Li2SnN2 (P-3m1), (10-11) surface, 7.6 Å film
functional: revTPSS
electron affinity: 2.61 eV